SevenNet-0 (machine-learned potential) run on NaBaHfNbO6 in F-43m (remark: without LO-TO splitting) finished: ω_max(Γ) = 825 cm⁻¹
rev-vdW-DF2 run on InAlSi₂O₆ in P312 (remark: without LO-TO splitting) finished: ω_max(Γ) = 754 cm⁻¹
PET-OMat-S (machine-learned potential) run on AlAg₃La₂ in Fmmm (remark: without LO-TO splitting) finished: ω_max(Γ) = 244 cm⁻¹
PET-OMat-S (machine-learned potential) run on Sn₂HfFeMn in I4̄m2 (remark: without LO-TO splitting) finished: ω_max(Γ) = 222 cm⁻¹
r²SCAN run on Ca2Ta2O7 in P21 (remark: without LO-TO splitting) finished: ω_max(Γ) = 901 cm⁻¹
PBEsol run on IrVGe in P4̄2m (remark: without LO-TO splitting) finished: ω_max(Γ) = 342 cm⁻¹
PET-MAD-S 1.6 (machine-learned potential) run on Hg₃BeS₄ in P4̄3m (remark: without LO-TO splitting) finished: ω_max(Γ) = 482 cm⁻¹
PET-MAD-S 1.6 (machine-learned potential) run on AlYC in Cmcm (remark: without LO-TO splitting) finished: ω_max(Γ) = 607 cm⁻¹